r2SCAN+rVV10 predicts that the (001) face of TlCl2 [I41/a] (Cl termination above Tl) has a tensile surface stress averaged over directions of 0.2 N/m.
r2SCAN predicts that the (101) face of D022 hafnium trialuminide (half a layer of Al termination above Al and Hf) has a tensile surface stress averaged over directions of 1.3 N/m.
r2SCAN gives the (100) face of CsCl-type HoHg (half a layer of Hg termination above Ho) a tensile surface stress averaged over directions of 0.8 N/m.
r2SCAN gives the (101) face of Ho3PON4 [I4/mcm] (half a layer of ON2 termination above Ho, N, HoP, N, Ho, ON2 and Ho) (remark: 4f levels left out) a tensile surface stress averaged over directions of 1.6 N/m.
r2SCAN+U gives the (11-20) face of 2H-silver ferrite (half a layer of AgFeO2 termination above AgFeO2) a tensile surface stress averaged over directions of 0.5 N/m.
r2SCAN predicts that the (10-12) face of ZrCuGa [P63/mmc] (CuGa termination above 2 Zr) has a tensile surface stress averaged over directions of 1.3 N/m.
r2SCAN gives the (100) face of FeB-type titanium monosilicide [Pnma] (Ti termination above Si) a tensile surface stress averaged over directions of -1.3 N/m.
r2SCAN gives the (101) face of Ni3Sn2 [Pnma] (NiSn termination above 2 Ni) a tensile surface stress averaged over directions of 2.0 N/m.